DFT results

Q: What does LDA give for monoclinic ordered AlSb$_{0.6}$As$_{0.4}$ [C2, No. 5]?
A: The hole effective mass (harmonic mean over directions) is 0.204 m_e.

Q: What does GGA-PBEsol give for theta-Al$_{2}$O$_{3}$ (uniaxially strained by +3.6% along [100], zero transverse strain)?
A: The hole effective mass (harmonic mean over directions) is 4.181 m_e and the uniaxial stress (tension positive) is 9.209 GPa.

Task: estimate the r²SCAN+D3(BJ) result for C10H2I2O2S2 [C2/c].
Answer: hole effective mass (harmonic mean over directions) 1.743 m_e

Task: estimate the TASK result for rhombohedral AlAuS$_{2}$ [R3m, No. 160].
Answer: hole effective mass (harmonic mean over directions) 0.635 m_e

Task: estimate the WC result for rhombohedral La$_{2}$MgGeO$_{6}$ [R$\bar{3}$, No. 148] (remark: doubtful).
Answer: hole effective mass (harmonic mean over directions) 1.671 m_e

Task: estimate the AK13 result for trigonal Al$_{3}$Ga$_{2}$InAs$_{6}$ [P3m1, No. 156] (-0.8% [11$\bar{2}$0] uniaxial strain).
Answer: hole effective mass (harmonic mean over directions) 0.377 m_e

Q: What does r²SCAN give for tetragonal Ga$_{2}$BeTe$_{4}$ [I$\bar{4}$, No. 82]?
A: The hole effective mass (harmonic mean over directions) is 0.272 m_e.

Q: What does TM give for triclinic C$_{12}$H$_{16}$NiO$_{2}$S$_{8}$ [P$\bar{1}$, No. 2] (remark: doubtful)?
A: The hole effective mass (harmonic mean over directions) is 1.712 m_e.